HSE predicts that a Mn-on-Li substitution (MnLi) in ferroelectric lithium niobate (remark: this charge state isn't settled) has a d_min(Mn–O), q = +6 of 1.85 Å, a manganese displacement from the lattice site in the +6 charge state of 0.37 Å, a d_min(Mn–O), q = +5 of 1.85 Å, a manganese displacement from the lattice site in the +5 charge state of 0.33 Å, a d_min(Mn–O), q = +4 of 1.85 Å and a manganese displacement from the lattice site in the +4 charge state of 0.30 Å.
HSE gives Mn on Si's site in ZrSiO4 [I41/amd] a d_min(Mn–O), q = +2 of 1.61 Å, a manganese displacement from the lattice site in the +2 charge state of 0.00 Å, a d_min(Mn–O), q = +1 of 1.66 Å, a manganese displacement from the lattice site in the +1 charge state of 0.00 Å, a d_min(Mn–O), q = 0 of 1.73 Å and a manganese displacement from the lattice site in the 0 charge state of 0.00 Å.